polar orthorhombic (Pca21) ZrO2 with Ba on 3.12% of the cation sites and compensating vacancies on 1.56% of the O sites, (111) film at +2% biaxial strain, one quasi-random Zr31BaO63 cell / HSE06 on r2SCAN+rVV10 geometries (remark: not checked against measurements) / calculated band gap (counting any defect levels): 5.28 eV
gas-phase reaction TaCp(CO)4 → Ta(CO)4 + Cp / ωB97M-V//PBE0-D3(BJ) (remark: not checked against measurements) / reaction enthalpy at 298 K: 525.0 kJ/mol
an isolated pair of neutral Ge and La atoms, lowest electronic state found, classical scattering by the repulsive part of the potential, by centre-of-mass energy / scalar-relativistic CCSD(T) (remark: not checked against measurements; less sure, as one determinant describes the pair poorly) / momentum-transfer cross section (at 100 eV): 5.10 Å² / momentum-transfer cross section (at 300 eV): 3.13 Å² / momentum-transfer cross section (at 1000 eV): 1.72 Å² / momentum-transfer cross section (at 3000 eV): 0.904 Å²
a-Al2O3 with a surface OH coverage of 7.2 per nm², octylphosphonic acid adsorbed, simulation cell cross-section 2.22 nm² / HSE06-D3(BJ)//r2SCAN+rVV10 (remark: not checked against measurements; includes a surface proton's move; one patch of a glass that a learned potential made; the slab has a lower form) / molecular adsorption energy (negative if bound): -2.96 eV
gas-phase abstraction WH2Cp2 + NH2 → WHCp2 + NH3 / r2SCAN-D4//ωB97X-D3(BJ) (remark: the same calculation in ωB97M-V missed its lab check on activation energies; strong spin-orbit coupling is left out) / activation enthalpy at 298 K (from separated reactants, doublet path): -14.8 kJ/mol
loss of one Cl atom from adsorbed CoCl2 to the surface, forming CoCl* and Cl*, on Si-terminated CoSi2(111) / harmonic transition-state theory on r2SCAN+rVV10//rev-vdW-DF2 (remark: the same calculation in rev-vdW-DF2 missed its lab check on barriers) / log10 of the forward rate constant in s⁻¹ (200 °C): 9.5 / log10 of the forward rate constant in s⁻¹ (300 °C): 10.1 / log10 of the forward rate constant in s⁻¹ (400 °C): 10.4 / log10 of the backward rate constant in s⁻¹ (300 °C, per site at unit coverages): 9.5 / log10 of the reaction probability per collision from the gas (300 °C): 0.0
perovskite SrTiO3 with 1 Ga and 1 Ta both substituting for Ti per 4 formula units, most stable configuration found, fully relaxed, P4 symmetry, pseudocubic a ≤ b ≤ c / r2SCAN+rVV10 (remark: not checked against measurements; functionals disagree on whether it's polar; the cell is polar, so this may be a frozen ferroelectric's response; omits the quantum motion that keeps real SrTiO3 non-polar; includes local shifts around the defects) / ionic polarization from formal charges: 4.4 μC/cm²
cubic Y2O3 in Ia-3, Pt in an interstitial position / r2SCAN with HSE06 band edges (remark: a further charge may be stable; a lower state may be missing) / highest stable charge: 4 e
amorphous oxide with a metal composition of In:Ga:Zn = 1:2:1, O atom (bonded to 1 In, 1 Ga and 1 Zn; 3.12 Å from the defect) at interstitial H (charge -1; as H on metal; nearest metals Zn at 1.7 Å, In at 2.0 Å, In at 2.6 Å, Zn at 3.0 Å and Ga at 3.1 Å) / LAK on r2SCAN geometries (remark: such values missed their lab check; a learned potential made the glass; usually not the lowest form at this charge) / quadrupole coupling C_Q of ¹⁷O: 3.52 MHz
layered hexagonal GaN (layers constrained to be planar) doped with 18.8% Be on the cation sublattice and charge-compensated by 6.25% vacancies on the N sublattice, no applied stress, one SQS realization with cell contents Ga39Be9N45 / HSE06 on r2SCAN+rVV10 geometries (remark: not checked against measurements) / energy relative to the wurtzite phase: 414.1 meV per formula unit
amorphous oxide with a metal composition of In:Ga:Zn = 5:1:3, In atom (neighbours O at 2.14, 2.18, 2.18, 2.20 and 2.20 Å; nearest metal In at 3.26 Å; 4.83 Å from the defect) at an O vacancy (charge +1; the missing O was bonded to 2 In, 1 Ga and 1 Zn; nearest metals Ga at 2.1 Å, In at 2.2 Å, In at 2.5 Å, Zn at 2.5 Å and In at 3.5 Å) / LAK on r2SCAN geometries (remark: a learned potential made the glass; the structure isn't a minimum in HSE06; it may ionize in a larger cell; this form is never the stable one in HSE06) / net s spin on the atom (in its PAW sphere): 0.004 electrons / net p spin on the atom (in its PAW sphere): 0.001 electrons / net d spin on the atom (in its PAW sphere): 0.000 electrons
gas-phase reaction SiH3(NMe2) + HF → SiH3F + HNMe2 / PBE0-D3(BJ) (remark: not checked against measurements; the barrier from the reactants' complex may be much higher) / activation enthalpy at 298 K (one step, from separated reactants): 0.0 kJ/mol / activation entropy at 298 K and 1 bar (one step, from separated reactants): -155 J/(mol K)
loss of H⁺ from [Ge(C2O4)(OH)3(H2O)]⁻ to give [Ge(C2O4)(OH)4]²⁻ in aqueous solution, ligand, in any protonation state: oxalate / PBE0-D3(BJ)/SMD//B3LYP-D4 with 12 explicit outer waters (remark: the same calculation in ωB97M-V/SMD missed its lab check; the method's mean absolute error on like measurements is 2.2 log units) / pKa at 25 °C: 6.0
first intermediate in the aqueous cleavage of the Si-N bond of Si(NH2)3-NH2 (a cluster model of silicon nitride) by water (helped by ethylenediamine), 3 further explicit waters, etchant at 1 mol/L, associative path; at this point: adduct / ωB97M-V/SMD//B3LYP-D4 / Si-N Wiberg bond order (bond to the leaving group): 0.57 / intrinsic atomic orbital charge on the central Si: 1.70 e / intrinsic atomic orbital charge on the leaving N: -0.98 e / Si-O Wiberg bond order (new bond): 0.49
3C-SiC (F-43m) containing 1.8×10²¹ cm⁻³ of substitutional Ge_Si (3.7% of the Si sublattice), periodically repeated neutral dopants, lattice constants fixed at the undoped r2SCAN values, no SOC / r2SCAN (remark: the same calculation in HSE06 missed its lab check) / calculated change in the band gap on doping (between the host-like band edges): 0.007 eV
monoclinic HfO2 in P21/c, substitutional Cr on the Hf site, total magnetic moment 2 μB for q = 0 and 3 μB for q = -1 / HISS + one-dimensional multiphonon theory with HSE06 coupling (remark: the host also self-traps holes; other routes probably dominate; such values missed their lab check badly, and real capture can be far faster) / direct multiphonon capture cross-section at 300 K (hole capture at charge -1): 1.3e-15 cm²
interstitial F at the asymmetric 70° grain boundary (10 -6 -4 1)/(8 -6 -2 -9) in hcp Ru, site ranked 26 of 79 from the most stable by a learned potential, 0.99 solute atoms per nm² / r2SCAN (remark: it moved off that site as it relaxed) / shortest F-Ru distance: 2.12 Å / Bader charge of the F solute: -0.73 e / Voronoi volume of the F solute: 12.9 Å³
amorphous oxide with a metal composition of In:Ga:Zn = 2:2:1, Zn atom (with a share of the trapped electrons; neighbours O at 1.98, 1.98 and 2.01 Å; nearest metal In at 2.62 Å; 5.42 Å from the defect) at interstitial H (charge -1; as a hydroxyl; nearest metals In at 2.6 Å, In at 2.8 Å, In at 2.9 Å, Ga at 3.0 Å and In at 3.1 Å) / r2SCAN ΔSCF (remark: not checked against measurements; a learned potential made the glass; the structure isn't a minimum in HSE06; metals trap two of the electrons, and in HSE06 such forms are almost never as stable as charge +1; includes a lasting rearrangement of the glass; without the cell's charged background, about 0.2 eV higher per unit of positive charge) / core-level Zn 2p binding-energy shift (relative to its element's mean in the defect-free film): -0.09 eV
Hf0.5Zr0.5O2 (polar orthorhombic Pca2₁) doped with Sb on 18.8% of the cation sublattice and charge-balanced by vacancies on 4.69% of O sites, no applied stress, one SQS realization with cell contents Hf13Zr13Sb6O61 / r2SCAN (remark: not checked against measurements) / lattice constant a: 5.348 Å / lattice constant b: 5.098 Å / lattice constant c: 5.139 Å
the aqueous cleavage of the Hf-O bond of Hf(OH)3-OHf(OH)3 (a cluster model of HfO2) by OH⁻, 2 further explicit waters, etchant at 1 mol/L, hydrolysis / ωB97M-V/C-PCM//B3LYP-D4 (remark: this method missed its lab check; includes the metal's uptake of water; the metal may hold too few waters; forms with a further bridge, which can be much lower, were left out) / Gibbs energy of the reactant complex relative to the separated reactants (25 °C): -176.8 kJ/mol / Gibbs energy of the transition state relative to the separated reactants (Hf-O breaks, 25 °C): -98.1 kJ/mol / Gibbs energy of the product complex relative to the separated reactants (25 °C): -119.0 kJ/mol
otherwise H-covered Si0.25Ge0.75(001)-2×1, band of the Si-Ge stretch of GeH3 bonded to Si (mixed with the motion of the slab's own bonds; 2 modes per cell) at the reacting site after the step Ge2H6(g) → GeH3* + GeH3* (at the two atoms of one dimer (bare Si and bare Si)), 2.5 nm² cell / PBEsol (remark: not checked against measurements; the product may have lower forms; rough, from few k-points) / infrared intensity (per cell, summed over both in-plane directions): 9.9 km/mol
bare amorphous InGaZnO4, C atom (bonded to 3 H and Al, and to In of the surface) of intact adsorbed AlMe3, coverage 0.86 per nm² / HSE06 ΔSCF on r2SCAN+rVV10 geometries (remark: not checked against measurements; one small patch, and a learned potential made the glass; at best metastable, as a reacted form is lower) / core-level C 1s binding-energy shift (relative to C bonded to 3 H and Al in gaseous AlMe3): 0.15 eV
bare MgO (100) substrate, O atom (bonded to Mo, and to Mg of the surface; O-Mo 1.71 Å, O-surface Mg 2.18 Å) of intact adsorbed MoO2Cl2, areal coverage of 0.71 per square nanometer / r2SCAN ΔSCF on r2SCAN+rVV10 geometries (remark: not checked against measurements; a bond of the surface opens) / initial-state part of the O 1s shift (relative to O bonded to Mo in gaseous MoO2Cl2): -1.32 eV
unimolecular decomposition GeF2Br⁻ → Br⁻ + GeF2 in vacuum / ωB97M-V//ωB97X-D3(BJ) (remark: not checked against measurements) / dissociation energy at 0 K: 1.56 eV